Calculated properties

rev-vdW-DF2 gives tetragonal KCuC$_{2}$ (No. 123) a m$_{h}$* (harmonic average over directions) of 1.051 mₑ.

PBEsol predicts that monoclinic CrGaV$_{2}$O$_{8}$ (No. 12) (remark: doubtful) has a m$_{h}$* (harmonic average over directions) of 3.771 mₑ.

PBEsol predicts that Ca6TiS8 (Fm-3m) has a m$_{h}$* (harmonic average over directions) of 0.603 mₑ, a VRH shear modulus G of 36.47 GPa, a Young's modulus (Voigt–Reuss–Hill average) of 89.96 GPa, a c$_{11}$ of 122.6 GPa and a c$_{12}$ of 22.96 GPa.

MS-B86bl predicts that orthorhombic Pb$_{3}$TeO$_{4}$I$_{2}$ (No. 38) (remark: doubtful) has a m$_{h}$* (harmonic average over directions) of 1.262 mₑ.

optB86b-vdW gives trigonal Ge$_{6}$STe$_{5}$ (No. 164) (remark: doubtful: the gap is so narrow that the bands may be inverted) a m$_{h}$* (harmonic average over directions) of 0.028 mₑ.

MVS predicts that CsLiHfF6 (P312) has a m$_{h}$* (harmonic average over directions) of 2.683 mₑ.

r2SCAN predicts that rhombohedral KNa$_{2}$InCl$_{6}$ (No. 148) (remark: doubtful) has a m$_{h}$* (harmonic average over directions) of 4.835 mₑ.

PBEsol predicts that tetragonal SrLa$_{2}$ZnO$_{5}$ (No. 140) has a m$_{h}$* (harmonic average over directions) of 1.002 mₑ, a VRH shear modulus G of 49.01 GPa, a Young's modulus (Voigt–Reuss–Hill average) of 128.5 GPa, a c$_{11}$ of 185.8 GPa, a c$_{12}$ of 79.40 GPa and a c$_{13}$ of 74.24 GPa.

PBEsol gives trigonal RbLiGeF$_{6}$ (No. 149) (remark: doubtful) a m$_{h}$* (harmonic average over directions) of 8.226 mₑ.

PBEsol predicts that MnPSe (Pmn21) (remark: doubtful: the gap is so narrow that the bands may be inverted) has a m$_{h}$* (harmonic average over directions) of 1.277 mₑ.

r2SCAN+rVV10+SOC gives orthorhombic Pb$_{3}$ZnSTeSe$_{2}$ (No. 38) a m$_{h}$* (harmonic average over directions) of 0.211 mₑ.

optB86b-vdW predicts that rhombohedral ordered Sn$_{0.75}$Si$_{0.25}$O$_{2}$ (No. 148) has a m$_{h}$* (harmonic average over directions) of 2.212 mₑ.

TASK gives CdHg2SeTe2 (I-4m2) a m$_{h}$* (harmonic average over directions) of 0.093 mₑ.

r2SCAN+D3(BJ) gives NaAlP2Se3S3 (P1) (remark: doubtful) a m$_{h}$* (harmonic average over directions) of 1.140 mₑ.

BLYP predicts that tetragonal BaScSiF (No. 129) (remark: doubtful) has a m$_{h}$* (harmonic average over directions) of 1.049 mₑ.

r2SCAN gives triclinic Li$_{2}$CaMgBrCl$_{5}$ (No. 1) (remark: doubtful) a m$_{h}$* (harmonic average over directions) of 2.047 mₑ.

PBEsol gives orthorhombic ordered MgZn$_{0.5}$Cd$_{0.5}$PtO$_{4}$ (No. 44) a m$_{h}$* (harmonic average over directions) of 1.783 mₑ, a VRH shear modulus G of 48.83 GPa, a Young's modulus (Voigt–Reuss–Hill average) of 131.8 GPa, an ω$_{max}$(Γ) of the simulation cell of 668.8 cm-1, an enthalpy of mixing ΔH$_{mix}$ from the Imma end members MgZnPtO$_{4}$ and MgCdPtO$_{4}$ of 11.73 meV per atom and a Poisson's ratio (Voigt–Reuss–Hill average) of 0.350.

PBEsol+SOC predicts that hexagonal KAlSi (No. 194) has a m$_{h}$* (harmonic average over directions) of 0.266 mₑ.

r2SCAN+D3(BJ) gives trigonal Ti$_{3}$SeO$_{5}$ (No. 157) a m$_{h}$* (harmonic average over directions) of 1.593 mₑ.

rev-vdW-DF2 predicts that rhombohedral NaScIn$_{2}$Cl$_{6}$ (No. 146) (remark: doubtful) has a m$_{h}$* (harmonic average over directions) of 1.118 mₑ.

SCAN predicts that tetragonal ordered Sc$_{0.5}$In$_{0.5}$N (No. 129) has a m$_{h}$* (harmonic average over directions) of 0.500 mₑ.

PBEsol predicts that LiCu2VSe2S2 (P2) (remark: doubtful) has a m$_{h}$* (harmonic average over directions) of 0.669 mₑ.

LDA predicts that orthorhombic ScVO$_{4}$ (No. 63) (remark: doubtful) has a m$_{h}$* (harmonic average over directions) of 1.879 mₑ.

revTPSS gives rhombohedral Sr$_{2}$BN$_{2}$I (No. 166) (remark: doubtful) a m$_{h}$* (harmonic average over directions) of 3.512 mₑ.